Calculations on trigonal NpCoKCl6 [P312, #149] with r2SCAN+U+rVV10 yield a magnetic moment per atom of 0.00 μB per atom. With r2SCAN meta-GGA, we obtain for triclinic Hf7SiO16 [P1, #1] a formation enthalpy of -3.62 eV/atom. With r2SCAN meta-GGA, we obtain for monoclinic GaPd8Sb2 [C2/m, #12] a DOS at the Fermi level (SOC included) of 0.36 per eV per atom. With r2SCAN meta-GGA, we obtain for ZrAgGa2 [P4/mmm] (remark: metallic, and in good metals electrons carry most of the heat) an electronic part of the thermal conductivity at 300 K derived from the electrical resistivity via the W–F law of 46 W/(m·K), a Pugh's ductility index (B/G) of 2.03, a speed of sound (longitudinal) of 4.83 km/s, a transverse sound velocity of 2.63 km/s, an average sound velocity of 2.94 km/s, a θ_Debye of 337 K and a minimum lattice thermal conductivity κ_min of 0.83 W/(m·K). With r2SCAN+rVV10, we obtain for monoclinic ReCuCl6 [C2/m, #12] a nearest-neighbour Cu–Cl distance of 2.34 Å and a nearest-neighbour Re–Cl distance of 2.34 Å. Calculations on HgTcF5 [C2/c] with r2SCAN meta-GGA yield a DOS at the Fermi level (SOC included) of 0.14 per eV per atom. Calculations on GeSi2S6 [C2/c] with r2SCAN+SOC yield a valence-band spin splitting Δv of 0.00 meV, a linear-in-k valence-band spin-splitting parameter of 0.00 eV Å, a conduction-band spin splitting Δc of 0.00 meV and a conduction-band spin-splitting coefficient α of 0.00 eV Å. With r2SCAN+U, we obtain for rhombohedral MnMgF6 [R-3, #148] an electron effective mass in the ab plane of 7.5 mₑ and a me* along c of 4.2 mₑ. Calculations on Hf3Zr3VBi2 [P-62m] with r2SCAN meta-GGA yield an elastic shear modulus of 47.1 GPa, an E-modulus of 123 GPa, a Poisson coefficient of 0.30, a crystal density of 10.5 g/cm³, a bulk modulus of elasticity of 102 GPa and an AU of 0.80. With r2SCAN+SOC, we obtain for monoclinic Cd5CaCl12 [C2/m, #12] a valence-band spin splitting Δv of 0.00 meV, a linear-in-k valence-band spin-splitting parameter of 0.00 eV Å, a conduction-band spin splitting Δc of 0.00 meV and a conduction-band spin-splitting coefficient α of 0.00 eV Å. Calculations on monoclinic Al5Ag4 [C2/m, #12] with r2SCAN meta-GGA yield an average Bader volume per Ag atom of 20.3 Å³ and an average Bader volume per Al atom of 13.4 Å³. Calculations on monoclinic PuURb2Se4 [P2/m, #10] with r2SCAN+rVV10 yield a number of electrons in occupied 4p states per Rb atom of 6.0, an occupied Rb 4p band center relative to the Fermi level of -12.35 eV, a number of electrons in occupied 6d states per U atom of 2.0, a number of electrons in occupied 5f states per U atom of 3.1, an occupied U 5f band center relative to the Fermi level of -0.72 eV and a number of electrons in occupied 6d states per Pu atom of 1.9. Calculations on monoclinic PtPd8Nb2 [C2/m, #12] with r2SCAN meta-GGA yield a Bader partial charge averaged over Nb sites of 1.56 e, a Bader partial charge averaged over Pd sites of -0.30 e and a Bader partial charge averaged over Pt sites of -0.71 e. Calculations on trigonal Na3SrB2O6 [P-3m1, #164] with r2SCAN meta-GGA yield an absorption cross section per unit volume of a small sphere in water from 400 to 700 nm of 1.8 μm²/μm³ and an absorption cross section per unit volume of a small sphere in water from 700 to 1350 nm of 7.5 μm²/μm³. With r2SCAN meta-GGA, we obtain for PdAg [P-6m2] an interband ε2 at 0.5 eV of 20, an interband ε2 at 0.75 eV of 18, an interband ε2 at 1 eV of 21, an interband ε2 at 1.25 eV of 18, an interband ε2 at 1.5 eV of 17 and an interband ε2 at 2 eV of 14. With r2SCAN meta-GGA, we obtain for hexagonal In4Co2La3 [P-6, #174] a formation enthalpy of -0.38 eV/atom.